DFT results

C2ClNO in P-1, at 1.5 GPa / r²SCAN+D3(BJ) / lowest zone-center optical phonon frequency (negative if imaginary) 77.79 1/cm
Ga3Al2N2As3 in R3m, on the lattice of Ga3Al2N2P3 / r²SCAN / lowest zone-center optical phonon frequency (negative if imaginary) 43.00 1/cm
TiNbWAl in P4mm / BEEF-vdW / lowest zone-center optical phonon frequency (negative if imaginary) 151.6 1/cm
LaCeIr2Ga6 in Amm2, +2% (001) biaxial strain / PBEsol / lowest zone-center optical phonon frequency (negative if imaginary) 44.78 1/cm
Cd2Sn2As2BiSb in C2, uniaxial [100] strain of +2.4% / LDA / lowest zone-center optical phonon frequency (negative if imaginary) 34.56 1/cm
Ga4B3Sb7 in R3m / r²SCAN (remark: metallic, and in good metals electrons carry most of the heat; the lattice part leaves out scattering by electrons, so may be too high) / lowest zone-center optical phonon frequency (negative if imaginary) 32.19 1/cm / c-axis lattice thermal conductivity at room temperature 19.25 W m-1 K-1
SrZrP2O8 in C2/m / PBEsol / lowest zone-center optical phonon frequency (negative if imaginary) -41.46 1/cm / mean high-frequency relative permittivity 3.111 / static refractive index n(0) averaged over directions 1.764
HfTaTi2N4 in Pmm2 / PBEsol / lowest zone-center optical phonon frequency (negative if imaginary) 144.7 1/cm / EPC constant λ 0.446 / electronic MFP λe (T = 300 K) 5.579 nm
ZnPb2Se3 in P-3m1 / vdW-DF-C09 / lowest zone-center optical phonon frequency (negative if imaginary) 42.08 1/cm
AuAlS2 in I-42d / HSE06 / lowest zone-center optical phonon frequency (negative if imaginary) -35.68 1/cm
HgSnN2 in I-42d, at the lattice parameters of CdSnN2 / PBEsol+SOC / lowest zone-center optical phonon frequency (negative if imaginary) 53.21 1/cm
RhNi2Zn3 in P4/mmm / HSE06 / lowest zone-center optical phonon frequency (negative if imaginary) 113.5 1/cm
BeMgSn2P4 in I-42m / r²SCAN / lowest zone-center optical phonon frequency (negative if imaginary) 96.31 1/cm
RbZnP in P63/mmc / PBEsol / lowest zone-center optical phonon frequency (negative if imaginary) 55.67 1/cm
Cu3SbSe4 in P-43m / r²SCAN / lowest zone-center optical phonon frequency (negative if imaginary) 58.73 1/cm
L12 Pt3Ag in Pm-3m, uniaxial [110] strain of +1% / PBEsol / lowest zone-center optical phonon frequency (negative if imaginary) 121.1 1/cm
gamma-TiCu in P4/nmm, +1.2% (100) biaxial strain / GAM / lowest zone-center optical phonon frequency (negative if imaginary) 186.8 1/cm
CsKNaSb in P-3m1, uniaxial [11-20] strain of -3% / r²SCAN / lowest zone-center optical phonon frequency (negative if imaginary) 35.08 1/cm
Cu2ZnSiS2Te2 in C2 / HSE06 / lowest zone-center optical phonon frequency (negative if imaginary) 66.40 1/cm
Nb2Co in I4/mmm / HSE06 / lowest zone-center optical phonon frequency (negative if imaginary) 136.2 1/cm
Ca2SnSe2S in Imm2, +2.25% (001) biaxial strain / PBEsol / lowest zone-center optical phonon frequency (negative if imaginary) 39.90 1/cm / mean high-frequency relative permittivity 9.927 / static refractive index n(0) averaged over directions 3.151
MgAuGa in F-43m / SevenNet-l3i5 (machine-learned potential) / lowest zone-center optical phonon frequency (negative if imaginary) 114.8 1/cm
PbZn2Te3 in Imm2 / r²SCAN / lowest zone-center optical phonon frequency (negative if imaginary) 26.64 1/cm
carbon dioxide in C2/c / rVV10 / lowest zone-center optical phonon frequency (negative if imaginary) -49.07 1/cm